Crystal & Symmetry & Case & Theory & Remark & Result & lab value \\
\hline
tetragonal Sr$_5$Bi$_2$O$_2$ & P4/mmm & sodium-on-strontium substitution (14-fold site), 1 in every 20 substituted & HSE & - & computed largest gap near E$_F$ 1.229 eV; computed E$_{LUMO}$ − E$_{HOMO}$ 0.000 eV & - \\
rhombohedral Ga$_6$N$_5$P & R3 & neutral nitrogen vacancy (site 3 of 3), cell size N$_{atoms}$ = 24 & r²SCAN & - & computed largest gap near E$_F$ 1.176 eV; computed E$_{LUMO}$ − E$_{HOMO}$ 0.155 eV & - \\
CdZnSeTe & R3m & P substituting for Se, 25% P & r²SCAN & - & computed largest gap near E$_F$ 0.669 eV; computed E$_{LUMO}$ − E$_{HOMO}$ 0.000 eV & - \\
triclinic Sc$_4$Al$_4$SO$_{11}$ & P1 & two solute atoms far from each other & vdW-DF2 & - & computed largest gap near E$_F$ 3.817 eV; computed E$_{LUMO}$ − E$_{HOMO}$ 3.817 eV & - \\
monoclinic K$_3$NaCu$_2$As$_2$ & Pm & cadmium-on-sodium substitution, 1 in every 4 substituted & EV93 & - & computed largest gap near E$_F$ 0.475 eV; computed E$_{LUMO}$ − E$_{HOMO}$ 0.000 eV & - \\
tetragonal Na$_2$CdSnS$_4$ & I$\bar{4}$ & calcium-on-sodium substitution (site 2 of 2), 1 in every 8 substituted & HSE & - & computed largest gap near E$_F$ 2.771 eV; computed E$_{LUMO}$ − E$_{HOMO}$ 0.000 eV & - \\
trigonal Mg$_3$Cd$_2$Zn$_3$O$_8$ & P3m1 & neutral zinc vacancy (site 2 of 3), cell size N$_{atoms}$ = 48 & vdW-DF2 & doubtful: the moment doesn't fit the electron count, so bands are partly filled on this k-mesh & computed largest gap near E$_F$ 0.664 eV; computed E$_{LUMO}$ − E$_{HOMO}$ 0.000 eV & - \\
orthorhombic silica & Pmma & fluorine-on-oxygen substitution (site 2 of 4), 1 in every 24 substituted & HSE & doubtful: the cell's symmetry or starting geometry may have kept it from a lower structure & computed largest gap near E$_F$ 3.484 eV; computed E$_{LUMO}$ − E$_{HOMO}$ 2.653 eV; largest atomic spin magnetic moment 0.135 Bohr magnetons & undoped SiO2 (amorphous): band gap = 8.8 eV (photoconductivity threshold taken as the gap) \\
tetragonal ZrTiPt$_2$Si$_2$ & P$\bar{4}$m2 & germanium-on-silicon substitution (site 2 of 2), 1 in every 8 substituted & GGA-PBEsol & - & computed largest gap near E$_F$ 1.017 eV; computed E$_{LUMO}$ − E$_{HOMO}$ 1.017 eV & - \\
CuAu-ordered CuInS2 & P-4m2 & Co substituting for In, 1 in 8 & HSE & - & computed largest gap near E$_F$ 1.159 eV; computed E$_{LUMO}$ − E$_{HOMO}$ 0.000 eV; largest atomic spin magnetic moment 2.474 Bohr magnetons & undoped CuInS2 (phase not stated): band gap = 1.45 eV (photocathode material) \\
rhombohedral Ba$_2$BiSbO$_6$ & - & - & DSH & - & computed largest gap near E$_F$ 3.542 eV; computed E$_{LUMO}$ − E$_{HOMO}$ 3.542 eV & - \\
K3BAs2 & C2/c & S substituting for As, 1 in 8 & HSE & - & computed largest gap near E$_F$ 1.008 eV; computed E$_{LUMO}$ − E$_{HOMO}$ 0.728 eV; net spin magnetisation per cell 1 Bohr magnetons; largest atomic spin magnetic moment 0.206 Bohr magnetons & - \\
triclinic CaZrGeO$_5$ & P$\bar{1}$ & tantalum-on-zirconium substitution (site 2 of 2), 1 in every 4 substituted & r²SCAN & - & computed largest gap near E$_F$ 4.240 eV; computed E$_{LUMO}$ − E$_{HOMO}$ 0.000 eV & - \\
In4Ga3P3As4 & Cm & - & HSE & - & computed largest gap near E$_F$ 0.689 eV; computed E$_{LUMO}$ − E$_{HOMO}$ 0.689 eV & - \\
cubic Sc$_2$Mn$_2$O$_7$ & Fd$\bar{3}$m & titanium-on-scandium substitution, 1 in every 8 substituted & HSE & - & computed largest gap near E$_F$ 2.204 eV; computed E$_{LUMO}$ − E$_{HOMO}$ 0.000 eV; net spin magnetisation per cell 25 Bohr magnetons; largest atomic spin magnetic moment 3.273 Bohr magnetons & - \\
AlSCl & - & isolated sheet & HSEsol & - & computed largest gap near E$_F$ 4.681 eV; computed E$_{LUMO}$ − E$_{HOMO}$ 4.681 eV & - \\
perovskite YTiO3 & Pnma & P substituting for O (5-fold site), 1 in 24 & HSE & - & computed largest gap near E$_F$ 0.978 eV; computed E$_{LUMO}$ − E$_{HOMO}$ 0.916 eV; net spin magnetisation per cell 7 Bohr magnetons; largest atomic spin magnetic moment 0.857 Bohr magnetons & undoped YTiO3 (perovskite, Pnma): band gap = 1.0 eV (Mott insulator) \\
scheelite-type LuVO4 & I41/a & Gd substituting for Lu, 1 in 4 & PBEsol+SOC & - & computed largest gap near E$_F$ 2.572 eV; computed E$_{LUMO}$ − E$_{HOMO}$ 2.572 eV & undoped LuVO4 (I41/amd): band gap = 3.8 eV (single crystal) \\
RbKPtTe2 & Imm2 & neutral Pt vacancy, 40-atom cell & GGA-PBEsol & - & computed largest gap near E$_F$ 0.611 eV; computed E$_{LUMO}$ − E$_{HOMO}$ 0.000 eV & - \\
CsAcTe2 & R-3m & Sb substituting for Te, 25% Sb & HSE & doubtful: the moment doesn't fit the electron count, so bands are partly filled on this k-mesh & computed largest gap near E$_F$ 0.900 eV; computed E$_{LUMO}$ − E$_{HOMO}$ 0.000 eV; net spin magnetisation per cell 0.778 Bohr magnetons; largest atomic spin magnetic moment 0.553 Bohr magnetons & - \\
InGa3AlN5 & Imm2 & - & HISS & - & computed largest gap near E$_F$ 3.255 eV; computed E$_{LUMO}$ − E$_{HOMO}$ 3.255 eV & - \\
monoclinic SrLa$_2$SnO$_6$ & P2$_1$/c & niobium-on-tin substitution, 1 in every 4 substituted & r²SCAN & - & computed largest gap near E$_F$ 2.131 eV; computed E$_{LUMO}$ − E$_{HOMO}$ 0.620 eV & - \\
rhombohedral RbIrTe$_2$ & R$\bar{3}$m & cobalt-on-iridium substitution, 1 in every 7 substituted & HSE & - & computed largest gap near E$_F$ 1.445 eV; computed E$_{LUMO}$ − E$_{HOMO}$ 1.445 eV & - \\
monoclinic TaNbO$_5$ & C2 & neutral tantalum on the niobium site, cell size N$_{atoms}$ = 28 & GW (G0W0@r2SCAN) & - & computed largest gap near E$_F$ 4.285 eV; computed E$_{LUMO}$ − E$_{HOMO}$ 4.285 eV & - \\
LaTl2BiSe4 & P2/m & - & AM05 & - & computed largest gap near E$_F$ 0.462 eV; computed E$_{LUMO}$ − E$_{HOMO}$ 0.462 eV & - \\
CaGe3S4 & Pm & Sc substituting for Ca, 1 in 4 & HSE & - & computed largest gap near E$_F$ 0.983 eV; computed E$_{LUMO}$ − E$_{HOMO}$ 0.000 eV & - \\
triclinic Cs$_2$Al$_2$P$_2$O$_9$ & P$\bar{1}$ & - & HSE & - & computed largest gap near E$_F$ 6.828 eV; computed E$_{LUMO}$ − E$_{HOMO}$ 6.828 eV & - \\
cubic Cs$_2$RbScAt$_6$ & Fm$\bar{3}$m & - & HSE06+SOC & - & computed largest gap near E$_F$ 2.692 eV; computed E$_{LUMO}$ − E$_{HOMO}$ 2.692 eV & - \\
monoclinic Cd$_5$Hg$_2$ZnS$_8$ & Cm & neutral zinc on the mercury site (site 2 of 2), cell size N$_{atoms}$ = 48 & r²SCAN & - & computed largest gap near E$_F$ 1.252 eV; computed E$_{LUMO}$ − E$_{HOMO}$ 1.252 eV & - \\
trigonal InMnVF$_6$ & P312 & neutral fluorine self-interstitial, cell size N$_{atoms}$ = 27 & HSE & doubtful & computed largest gap near E$_F$ 1.982 eV & - \\
orthorhombic Al$_3$P$_2$As & Cmc2$_1$ & cadmium-on-aluminum substitution (site 2 of 3), 1 in every 36 substituted & HSE & - & computed largest gap near E$_F$ 2.149 eV; computed E$_{LUMO}$ − E$_{HOMO}$ 0.000 eV & - \\
monoclinic nickel metasilicate & C2/c & - & r²SCAN & - & computed largest gap near E$_F$ 2.399 eV; computed E$_{LUMO}$ − E$_{HOMO}$ 2.399 eV & - \\